1. ordered VMn$_2$Ge$_{0.5}$Si$_{0.5}$ (space group No. 123), P4/mmm configuration, 33% heteroatomic pairs: r2SCAN average volume per atom 11.4 Å³/atom
2. ordered Mo$_3$Sn$_{0.5}$Si$_{0.5}$ (space group No. 123): r2SCAN average volume per atom 15.7 Å³/atom
3. BrI$_3$K$_2$Pt (space group No. 38): PBEsol electron effective mass 0.55 mₑ
4. BCo$_6$Hf$_2$ (space group No. 225), biaxial ε$_∥$ = +1.5%, (001) plane: WC density of states within about 0.2 eV of the Fermi energy 0.725 states/eV per atom, spin polarization near E$_F$ -13.80 %, largest local spin magnetic moment μ$_{spin}$ 0.501 μB, magnetocrystalline anisotropy energy (positive for an easy axis) 0.008 meV atom⁻¹, uniaxial magnetocrystalline anisotropy constant K$_u$ (positive for easy axis) 0.108 MJ/m³, orbital moment m$_{orb}$ of the most strongly magnetic element 0.024 μB
5. ordered Cs$_2$PdTe$_{1.5}$Se$_{0.5}$ (space group No. 12), Cm configuration, 0% heteroatomic pairs: optPBE-vdW computed band gap 1.05 eV
6. cubic Laves phase lanthanum dialuminide (space group No. 227): revTPSS density of states within about 0.2 eV of the Fermi energy 0.638 states/eV per atom
7. AlO$_2$SY (space group No. 99): r2SCAN electron effective mass 0.49 mₑ
8. Si3Sb4 (space group P-43m): PET-OMat-S (machine-learned potential) softest optical mode frequency at q = 0 (negative if unstable) 70.83 cm⁻¹